Calculated properties

crystal & space group & case & method & remark & result \\
\hline
amorphous gallium zinc oxide with an atomic Ga:Zn ratio of 1:2 & - & Zn atom (bonded to 4 O at 1.92 to 2.03 Å), quenched sample no. 4, free of defects & HSE06 on r2SCAN geometries & such values missed their lab check; a learned potential made the glass; the sign means little, as η is near 1 & ⁶⁷Zn C_Q 17.5 MHz \\
ligand-elimination step Rh(CH2CHCHCH2)* + O* → Rh* + CH2CHCH(CH2)O* on Rh(100) & - & - & RPBE//rev-vdW-DF2 & an earlier saddle may be higher & E_act vs. separately adsorbed reactants 2.03 eV \\
near-interface N dangling bond back-bonded to three Ga atoms in Al2O3/Al0.25Ga0.75N(0001) & - & 1.0 Å into the Al0.25Ga0.75N from interface 2, the N face, (000-1), of Al0.25Ga0.75N against Al2O3, total charge 0, reaction: N-H → bare N + H on a nearby anion & RPBE + transition-state theory with a kT/h prefactor & one path at one site in one model; not checked against measurements & log10 of the ZPE-corrected forward rate constant in s⁻¹ at 125 °C -7.4; log10 of the ZPE-corrected forward rate constant in s⁻¹ at 400 °C 1.1 \\
attack by two HF(aq) on the SiN_x model cluster Si(OH)3-NHSi(OH)3 with rupture of the Si–N bond & - & 3 extra explicit H2O, [preassociated etchant] = 1 M, associative mechanism & r2SCAN-D4/SMD//B3LYP-D4 & this method missed its lab check; ωB97M-V's Si-N barriers are far below those from measured etch rates & overall free-energy barrier ΔG‡ (25 °C, largest climb from the reactants or any earlier minimum) 22.1 kJ mol⁻¹; log₁₀(k_TST/s⁻¹) per bond (25 °C, [preassociated etchant] = 1 M) 8.9 \\
two-dimensional NbOF2 monolayer with the NbOI2-type lattice & - & nonpolar reference, at the polar phase's lattice & DFT-r2SCAN & not checked against measurements & relative energy (polar phase set to zero) 17.30 meV per 8-atom cell \\
monoclinic HfO2 & P2_1/c & O-site C paired with Hf-site Nb, charge -2, spin 1/2, on the O site with 4 Hf at a mean 2.20 Å, about C1 symmetry, nucleus: O with 3 Hf at 2.12 to 2.22 Å and 1 Nb at 2.22 Å, 2.22 Å from the atom with the most spin & PBEsol on HSE06 geometries & - & Fermi contact hyperfine coupling a_iso of ¹⁷O -2.02 MHz; ¹⁷O dipolar hyperfine coupling T (A∥ = a_iso + 2T) -3.90 MHz; electric quadrupole interaction constant eQV_zz/h of O-17 -1.04 MHz; site spin magnetisation (Voronoi-cell integration) 0.038 electrons \\
GaP & - & Ga-site Er & DFT-HSE06 & - & single stable charge state of the dopant 0.00 e \\
(Fe_Ti–V_O) defect associate at the 180° domain wall lying in the (100) plane of tetragonal BaTiO3 & - & a, b of SrTiO3, q = +1, defect at (0.5, 0.5, 0.5)/(0.5, 0, 0.5) of the non-polar parent cell, 65 Å² of wall plane per defect & HSE06 on r2SCAN+rVV10 geometries & not checked against measurements; uncorrected for its images' field, which can attract the wall & energy of attraction between the defect and the domain wall (negative if they repel) 0.009 eV; magnitude of the energy change of the defect from one domain to the other 0.000 eV \\